DFT results

Compound; Space group; System; Method; Remark; Result
Cu2 Pd1 Ti2 Zn2; R-3m; neutral Zn on the Pd site (Zn_Pd), 28-atom cell, μi = μi(pure element); PET-OMat-S (machine-learned potential); -; formation energy 0.69 eV
Mg6MnGa2; P-62m; -; DFT (PBEsol); not the ground state; magnetic moment 0.30 μB/atom
In3 Ir2 Ti1 Zr2(010) slab; Amm2; 12.9-Å-thick slab; hybrid DFT (HSE06); -; work function 3.90 eV
C2 Nb4 S1 Sn1; P-6m2; neutral C on the S site (C_S), 32-atom cell, μi = μi(pure element); DFT (r2SCAN); -; formation energy 1.98 eV